transition-state theory on r2SCAN+rVV10 (no better than guessing on published processes) predicts that the initial uptake of BCl3 with no inhibitor on bare Si(100), with buckled dimers (p(2×2)) versus methylated amorphous SiO2 (a model of SiOCH), with 2.8 Si-CH3 and 1.4 OH per nm² (precursor at 10 Pa) (remark: this method missed its lab check on sticking probabilities; first steps on ideal surfaces, not a film's selectivity; one patch of a glass that a learned potential made; the limits are for a further step that takes 1 s or no time; the slab may have a lower form; this approach missed its lab check on selectivity; uptake on bare Si may be too high) has a lower bound for the base-10 logarithm of the ratio of uptake rates on clean, unterminated Si versus SiOCH at 500 °C of 3.3, a lower bound for the base-10 logarithm of the ratio of uptake rates on clean, unterminated Si versus SiOCH at 600 °C of 1.5, an upper-bound log10 relative uptake rate on clean, unpassivated Si with respect to SiOCH at 500 °C of 4.7 and an upper-bound log10 relative uptake rate on clean, unpassivated Si with respect to SiOCH at 600 °C of 4.5.